Simulation summary

a-Si₃N₄ (F: 4.3 nm⁻², NH: 4.3 nm⁻²), reaction aniline → NHPh* + H* (by N-H scission, opening one of the surface's Si-N bonds), 1.16 nm² supercell
functional: ωB97M-V//r²SCAN+rVV10
remark: r2SCAN+rVV10 missed its lab check on barriers; its edge-sharing tetrahedra may be unusually reactive; one patch of a glass that a learned potential made; the slab has a lower form
activation barrier relative to the adsorbed state: 1.17 eV
transition-state energy relative to the separated reactants: 0.19 eV

Si₀.₅Ge₀.₅(001)-2×1:H, reaction H* + H* → H2(g) (recombinative desorption) at the two atoms of one dimer (Si-H and Si-H), 2.46 nm² surface cell
functional: ωB97M-V//r²SCAN+rVV10
remark: r2SCAN+rVV10 missed its lab check on barriers; one random arrangement of the alloy
activation energy Ea: 2.91 eV
ΔE‡_rev (adsorbed products): 0.64 eV

clean (010)-oriented β-Ga₂O₃ slab, ligand transfer O* + CCl4 → O-CCl3* + Cl*, which hands Cl to a top Ga atom (originally bonded to 3 O), 1.37 nm² surface cell
functional: RPBE//r²SCAN+rVV10
remark: not checked against measurements; its electronic state is in doubt; the path was followed in a higher electronic state; the surface is metastable, as it has a lower form
Ea from the adsorbed state: 0.34 eV
transition-state energy relative to the separated reactants: 0.61 eV
activation barrier in the reverse direction: 2.72 eV
largest cumulative energy rise between any state and a later one on the reaction pathway: 0.61 eV

α-cristobalite SiO₂(101) with 4.9 single Si-OH groups per nm², reaction O-SiMe3* + H2O2 → O-SiMe2(OMe)* + H2O (oxidant's insertion; following O-H* + SiMe3(NMe2) → O-SiMe3* + HNMe2; the grafted Si is bonded to one O of the surface), 1.63 nm² surface cell
functional: HSE06-D3(BJ)//r²SCAN+rVV10
remark: not checked against measurements
Ea from the adsorbed state: 1.85 eV
transition-state energy relative to the separated reactants: 1.14 eV
ΔE‡_rev (adsorbed products): 5.37 eV

Si(111), with one H on each top Si atom, etch step (*Si)GeCl3 + H2O(g) → *SiH + GeCl3(OH)(g) (H2O breaking the last Ge-Si back bond), 1.15 nm² cell
functional: HSE06-D3(BJ)//r²SCAN+rVV10 with a ωB97M-V cluster correction
remark: r2SCAN+rVV10 missed its lab check on barriers
Ea (from the adsorbed state): 2.69 eV
transition-state energy relative to the separated reactants: 2.47 eV
ΔE‡_rev (adsorbed products → TS): 2.22 eV

amorphous InGaZnO₄ surface bearing 6.9 OH groups per nm², reaction aniline → NHPh* + H* (by N-H scission), 1.16 nm² supercell
functional: optB88-vdW//r²SCAN+rVV10
remark: r2SCAN+rVV10 missed its lab check on barriers; one patch of a glass that a learned potential made; the slab has a lower form
activation barrier relative to the adsorbed state: 0.43 eV
transition-state energy relative to the separated reactants: -0.74 eV

bare Ru(0001), reaction Et* → CH2=CH2* + H* (ligand's decomposition on a metal; following C2H6 → Et* + H), 1.01 nm² cell
functional: r²SCAN+rVV10
activation energy Ea: 0.20 eV
ΔE‡_rev: 0.48 eV

unpassivated, adsorbate-free Si(001) surface, 2×1, reaction S (adatom) + Si (top layer) → S (top layer) + Si (adatom) (an adatom's exchange into the top layer), 2.36 nm² surface cell
functional: RPBE//r²SCAN+rVV10
remark: not checked against measurements; a bare dimer is flat rather than buckled in some state; its electronic state is in doubt
activation energy Ea: 1.85 eV
ΔE‡_rev: 0.82 eV